First-principles data

YRh5As2 (Immm) was studied in r²SCAN, where its average atomic basin volume of yttrium from Bader analysis equals 15.2 Å^3, its average atomic basin volume of rhodium from Bader analysis equals 16.9 Å^3 and its average atomic basin volume of arsenic from Bader analysis equals 14.9 Å^3.

LiTaCl6 (P-31m) was studied in r2SCAN+rVV10, where its average atomic basin volume of lithium from Bader analysis equals 3.5 Å^3, its average atomic basin volume of tantalum from Bader analysis equals 10.7 Å^3 and its average atomic basin volume of chlorine from Bader analysis equals 30.7 Å^3.

Within r²SCAN, Ti2MnIr2AgAl2 (P-4m2) is found to have an average atomic basin volume of titanium from Bader analysis of 9.1 Å^3, an average atomic basin volume of manganese from Bader analysis of 14.3 Å^3, an average atomic basin volume of iridium from Bader analysis of 25.7 Å^3, an average atomic basin volume of silver from Bader analysis of 17.6 Å^3 and an average atomic basin volume of aluminum from Bader analysis of 6.0 Å^3.

Within r2SCAN+U, MgNi2O4 (P-1) is found to have an average atomic basin volume of magnesium from Bader analysis of 4.6 Å^3, an average atomic basin volume of nickel from Bader analysis of 8.6 Å^3 and an average atomic basin volume of oxygen from Bader analysis of 11.8 Å^3.

Within r²SCAN, La5Ni2Ge (I4/mcm) is found to have an average atomic basin volume of lanthanum from Bader analysis of 26.2 Å^3, an average atomic basin volume of nickel from Bader analysis of 23.9 Å^3 and an average atomic basin volume of germanium from Bader analysis of 34.2 Å^3.

Mg4NiCu (P6222) was studied in r²SCAN, where its average atomic basin volume of magnesium from Bader analysis equals 8.3 Å^3, its average atomic basin volume of nickel from Bader analysis equals 35.1 Å^3 and its average atomic basin volume of copper from Bader analysis equals 35.0 Å^3.

Within r²SCAN, Mg6RhSn2 (P-62m) is found to have an average atomic basin volume of magnesium from Bader analysis of 7.5 Å^3, an average atomic basin volume of rhodium from Bader analysis of 48.6 Å^3 and an average atomic basin volume of tin from Bader analysis of 47.1 Å^3.

Within r2SCAN+rVV10, K2LiAsS4 (Fddd) is found to have an average atomic basin volume of potassium from Bader analysis of 23.4 Å^3, an average atomic basin volume of lithium from Bader analysis of 3.3 Å^3, an average atomic basin volume of arsenic from Bader analysis of 14.2 Å^3 and an average atomic basin volume of sulfur from Bader analysis of 36.1 Å^3.

Within r²SCAN, In2Ti3S6 (P-1) is found to have an average atomic basin volume of indium from Bader analysis of 30.7 Å^3, an average atomic basin volume of titanium from Bader analysis of 9.2 Å^3 and an average atomic basin volume of sulfur from Bader analysis of 26.0 Å^3.

Within r2SCAN+rVV10, CsZnSnBr5 (C2/c) is found to have an average atomic basin volume of cesium from Bader analysis of 39.7 Å^3, an average atomic basin volume of zinc from Bader analysis of 14.0 Å^3, an average atomic basin volume of tin from Bader analysis of 24.0 Å^3 and an average atomic basin volume of bromine from Bader analysis of 41.5 Å^3.

Mo2Co3Rh3 (Amm2) was studied in r²SCAN, where its average atomic basin volume of molybdenum from Bader analysis equals 13.0 Å^3, its average atomic basin volume of cobalt from Bader analysis equals 11.3 Å^3 and its average atomic basin volume of rhodium from Bader analysis equals 14.7 Å^3.

Within r2SCAN+rVV10, Ca4SbI5 (C2/m) is found to have an average atomic basin volume of calcium from Bader analysis of 14.9 Å^3, an average atomic basin volume of antimony from Bader analysis of 51.4 Å^3 and an average atomic basin volume of iodine from Bader analysis of 52.7 Å^3.

Within r²SCAN, ZrTi3Sb2As2 (P3m1) is found to have an average atomic basin volume of zirconium from Bader analysis of 15.1 Å^3, an average atomic basin volume of titanium from Bader analysis of 11.1 Å^3, an average atomic basin volume of antimony from Bader analysis of 30.5 Å^3 and an average atomic basin volume of arsenic from Bader analysis of 25.1 Å^3.

LaNiRu (Imma) was studied in r²SCAN, where its average atomic basin volume of lanthanum from Bader analysis equals 19.4 Å^3, its average atomic basin volume of nickel from Bader analysis equals 14.7 Å^3 and its average atomic basin volume of ruthenium from Bader analysis equals 18.6 Å^3.

Within r²SCAN, Mg2IrP (Amm2) is found to have an average atomic basin volume of magnesium from Bader analysis of 6.2 Å^3, an average atomic basin volume of iridium from Bader analysis of 32.5 Å^3 and an average atomic basin volume of phosphorus from Bader analysis of 24.6 Å^3.

C3H2KN5O5 (P21/c) was studied in r2SCAN+rVV10, where its average atomic basin volume of potassium from Bader analysis equals 19.5 Å^3, its average atomic basin volume of carbon from Bader analysis equals 6.0 Å^3, its average atomic basin volume of oxygen from Bader analysis equals 14.8 Å^3, its average atomic basin volume of nitrogen from Bader analysis equals 11.6 Å^3 and its average atomic basin volume of hydrogen from Bader analysis equals 2.9 Å^3.